{"formula": "interstitial Se inside the layer in free-standing monolayer WSe2 (2H) under 4% biaxial tension", "xc": "HSE06", "remark": "the same atoms are lower as another defect; such sites, shapes and spins missed their lab check", "net spin moment (charge +2) [μB]": 0.0, "net spin moment (charge +1) [μB]": 1}